Computed values

Task: estimate the r2SCAN meta-GGA result for MgCu2O4 (space group I41/a).
Answer: rms vibrational amplitude of copper along a single axis at T = 298 K 0.062 Å, rms vibrational amplitude of magnesium along a single axis at T = 298 K 0.096 Å and rms vibrational amplitude of oxygen along a single axis at T = 298 K 0.076 Å

Q: What does r2SCAN meta-GGA give for Sc2VO8As (space group I-4m2)?
A: The average volume per atom is 11.6 Å^3/atom.

Q: What does r2SCAN+SOC give for mobile holes (h⁺) in FeMg2SrH8 (space group P-3m1) (remark: The holes are so heavy that they may hop rather than move in bands, which the calculation assumes)?
A: The maximum power factor per unit relaxation time (PF/τ) at 300 K is 15 ×10¹⁰ W/(m K² s), the maximum power factor per unit relaxation time (PF/τ) at 600 K is 19 ×10¹⁰ W/(m K² s) and the maximum power factor per unit relaxation time (PF/τ) at 900 K is 20 ×10¹⁰ W/(m K² s).

Task: estimate the r2SCAN meta-GGA result for Mo2HoKO8 (space group Pbcn).
Answer: rms vibrational amplitude of potassium along a single axis at T = 298 K 0.145 Å, rms vibrational amplitude of holmium along a single axis at T = 298 K 0.090 Å, rms vibrational amplitude of molybdenum along a single axis at T = 298 K 0.094 Å and rms vibrational amplitude of oxygen along a single axis at T = 298 K 0.116 Å

Task: estimate the HSE06+SOC result for electrons in MgB12C2 (space group C2/c).
Answer: S at carrier concentration 1e+18 cm⁻³ and T = 300 K -386 μV/K, S at carrier concentration 1e+19 cm⁻³ and T = 300 K -199 μV/K, S at carrier concentration 1e+20 cm⁻³ and T = 300 K -96 μV/K and S at carrier concentration 1e+21 cm⁻³ and T = 300 K -44 μV/K

Q: What does r2SCAN meta-GGA give for ordered Mg0.75Zn0.25O (space group Cm)?
A: The n for E ∥ (θ = 34° from z, φ = 180° from x) is 1.747, the refractive index for polarisation parallel to the b-axis is 1.758 and the n for E ∥ (θ = 56° from z, φ = 0° from x) is 1.770.

Task: estimate the r2SCAN meta-GGA result for Sr3SiO5 (space group P4/ncc) (at 600 K).
Answer: median heat-carrier MFP 1.9 nm, median v_g of heat-carrying phonons 2.3 km/s and median τ_ph (heat carriers) 1.0 ps

Q: What does r2SCAN meta-GGA give for Cr2VC (space group Cmcm)?
A: The rms vibrational amplitude of vanadium along a single axis at T = 298 K is 0.062 Å, the rms vibrational amplitude of chromium along a single axis at T = 298 K is 0.052 Å and the rms vibrational amplitude of carbon along a single axis at T = 298 K is 0.067 Å.

Q: What does r2SCAN+rVV10 give for Ge2S3 (space group Pnma) (at 300 K)?
A: The lattice heat conductivity is 3.3 W/m·K, the lattice thermal conductivity without isotope scattering is 3.4 W/m·K, the κ_L at 100 nm grain size is 2.6 W/m·K, the phonon thermal diffusivity is 1.8 mm²/s, the C_V is 1.82 MJ/(m³ K) and the anharmonic phonon line width in % of frequency (heat-capacity-weighted average) is 2.6.

Q: What does r2SCAN meta-GGA give for Zn3Al2Se6 (space group R3) (at 600 K)?
A: The lattice heat conductivity is 3.1 W/m·K, the lattice thermal conductivity without isotope scattering is 3.1 W/m·K, the κ_L at 100 nm grain size is 1.8 W/m·K, the phonon thermal diffusivity is 1.8 mm²/s, the C_V is 1.70 MJ/(m³ K) and the anharmonic phonon line width in % of frequency (heat-capacity-weighted average) is 3.0.

Q: What does r2SCAN meta-GGA give for CsC4O2N2H3S (space group C2/m)?
A: The pressure coefficient of the highest-frequency mode is 3.1 cm-1/GPa, the γ_i of the highest-frequency mode is 0.01 and the K is 10 GPa.

Q: What does r2SCAN meta-GGA give for Ag3N5O6 (space group Cmc21)?
A: The piezoelectric stress coefficient e_33 maximized over crystal orientation is 0.48 C m⁻², the maximum thickness-mode electromechanical coupling coefficient k_t² is 5.2 % and the largest effective transverse piezoelectric coefficient of a clamped film is 0.87 C m⁻².